First-principles data

[HSE06] Sr3Sn2O7 [Cmcm]: calculated direct band gap = 4.21 eV
[r2SCAN] orthorhombic SnIrSe [Pbca, #61]: enthalpy of formation = -0.4 eV atom⁻¹
[r2SCAN] tetragonal Ni3Cu [I4/mmm, #139], S at an interstitial site (S_i): binding energy of a single interstitial S atom = -1.69 eV, relaxation volume Ω_rel of an interstitial sulfur atom = 18.7 Å³, net cell magnetic moment change ΔM for one added S atom = -1.67 μ_B
[r2SCAN, against HSE06's band edges] monoclinic Mg2Si2As3P [C2, #5], Cu atom occupying a Mg lattice site (CuMg): acceptor charge transition level referenced to the VBM = 0.75 eV, distance of the deepest charge transition level from the closer band edge = 0.75 eV, photon energy ħω_max at the maximum of the defect emission band = 0.98 eV, classical carrier capture barrier ΔEb = 2.40 eV